Simulation summary

We ran DFT-r2SCAN on Ca2Fe2CP2 in C2/m and found that its net magnetization is 0.0 Bohr magnetons per atom.
When Y2Mn4Ga3C3 in C2 is calculated with DFT-r2SCAN, the net magnetization is 0.2 Bohr magnetons per atom.
We ran DFT-r2SCAN on V5W2Cr in I4/mmm and found that its net magnetization is 0.0 Bohr magnetons per atom.
When AgAuBr3 in P-1 is calculated with r2SCAN+rVV10, the net magnetization is 0.0 Bohr magnetons per atom.
When trigonal Ni2Cu in P-3m1, no. 164 is calculated with DFT-r2SCAN, the net magnetization is 0.4 Bohr magnetons per atom.
We ran r2SCAN+U on PbCoPaO5 in C2/c and found that its net magnetization is 0.0 Bohr magnetons per atom.
We ran r2SCAN+rVV10 on Rb3Ce2MgSe6 in C2/m and found that its net magnetization is 0.0 Bohr magnetons per atom.
We ran r2SCAN+rVV10 on monoclinic Na5NpSe6 in C2/m, no. 12 and found that its net magnetization is 0.0 Bohr magnetons per atom.
When Cs2NaMo3F12 in R-3m is calculated with r2SCAN+U, the net magnetization is 0.5 Bohr magnetons per atom.
We ran DFT-r2SCAN on antiperovskite Fe3SnC and found that its net magnetization is 0.0 Bohr magnetons per atom.
We ran r2SCAN+rVV10 on TlNpBr6 in C2/m and found that its net magnetization is 0.0 Bohr magnetons per atom.
When monoclinic FeB4O7 in P2_1/m, no. 11 is calculated with r2SCAN+U, the net magnetization is 0.0 Bohr magnetons per atom.
When tetragonal NaOs2F11 in I4/mcm, no. 140 is calculated with DFT-r2SCAN, the net magnetization is 0.0 Bohr magnetons per atom.
When monoclinic K2Gd2Sb2Se9 in C2/m, no. 12 is calculated with r2SCAN+rVV10, the net magnetization is 0.0 Bohr magnetons per atom.
We ran DFT-r2SCAN on monoclinic AgPdF6 in Cc, no. 9 and found that its net magnetization is 0.1 Bohr magnetons per atom.
When orthorhombic Mn2SnO4 in Pbam, no. 55 is calculated with r2SCAN+U, the net magnetization is 0.0 Bohr magnetons per atom. Experiment gives Mn2SnO4 (inverse spinel, Fd-3m) a saturation moment per atom of 0.0529 μB (low temperature, canted spins).
We ran DFT-r2SCAN on tetragonal Y2VPd9 in P4/mmm, no. 123 and found that its net magnetization is 0.0 Bohr magnetons per atom.
We ran DFT-r2SCAN on hexagonal BaFe2In9 in P6/mmm, no. 191 and found that its net magnetization is 0.0 Bohr magnetons per atom.
We ran DFT-r2SCAN on monoclinic Ni2RhIr in Cm, no. 8 and found that its net magnetization is 0.4 Bohr magnetons per atom.
When monoclinic Fe2As3Te in Pm, no. 6 is calculated with DFT-r2SCAN, the net magnetization is 0.0 Bohr magnetons per atom.
We ran DFT-r2SCAN on CrMnRu2 in Amm2 and found that its net magnetization is 0.0 Bohr magnetons per atom.
We ran DFT-r2SCAN on AgIn4F12 in I4/mmm and found that its net magnetization is 0.0 Bohr magnetons per atom.
We ran DFT-r2SCAN on Ba2CoPtN in P4/mmm and found that its net magnetization is 0.0 Bohr magnetons per atom.
We ran DFT-r2SCAN on monoclinic Nb2Cr3B4 in P2_1/c, no. 14 and found that its net magnetization is 0.0 Bohr magnetons per atom.
We ran DFT-r2SCAN on monoclinic KCe(NH2)4 in C2/c, no. 15 and found that its net magnetization is 0.1 Bohr magnetons per atom.
When BaVSe3 in Cmc21 is calculated with r2SCAN+rVV10, the net magnetization is 0.2 Bohr magnetons per atom.
We ran DFT-r2SCAN on cubic Ta4Co2N in Fd-3m, no. 227 and found that its net magnetization is 0.4 Bohr magnetons per atom.
When trigonal K3Ag2NpCl9 in P-3m1, no. 164 is calculated with r2SCAN+U, the net magnetization is 0.0 Bohr magnetons per atom.
When hexagonal UFe3B2 in P6/mmm, no. 191 is calculated with DFT-r2SCAN, the net magnetization is 0.2 Bohr magnetons per atom.
We ran r2SCAN+U+rVV10 on monoclinic Na3Tl3CrBr8 in C2/m, no. 12 and found that its net magnetization is 0.3 Bohr magnetons per atom.
We ran r2SCAN+U on triclinic Co2GeF8 in P-1, no. 2 and found that its net magnetization is 0.0 Bohr magnetons per atom.
We ran DFT-r2SCAN on hexagonal LiVSeS in P6_3mc, no. 186 and found that its net magnetization is 0.0 Bohr magnetons per atom.